Simulation summary

Calculations on Gd2SnI2 [P-3m1] with r2SCAN+rVV10 yield a monolayer ionization potential of 4.37 eV, an electron affinity (EA) of a single layer of 4.15 eV, an out-of-plane distance between a layer's outermost nuclei of 7.32 angstrom, a single-layer strain on separation from the parent crystal of 0.0 %, a center-to-center distance between adjacent layers in the bulk of 10.73 angstrom and a shortest interlayer contact of 4.27 angstrom.

Calculations on a mercury-on-magnesium antisite defect (Hg_{Mg}) in monoclinic magnesium mercury telluride Mg2HgTe3 [Cc, #9] (site 4a at 0 0.08 0) with DD-RSH-CAM (remark: further charges may be stable) yield a (0/+2) defect level above the top of the valence band of 0.26 eV and a (0/+2) defect level below the bottom of the conduction band of 2.30 eV.